Simulation summary

Compound; Symmetry; Theory; Transverse elastic wave velocity in the polycrystal [km/s]; θ_D from elastic constants [K]
Ca₂SrBaSb₂O; Imm2, no. 44; MACE-MPA-0 (machine-learned potential); 2.254; 239.7